First-principles data

At the HSE06@PBE level, Sn$_2$GeSi$_3$N$_8$ (Pm) shows a theoretical E$_g$ (direct) of 3.426 eV. At the WC level, Zn$_3$S$_2$Se (I-4m2) (-1.5% equibiaxial strain in (001)) shows a theoretical E$_g$ (direct) of 1.679 eV.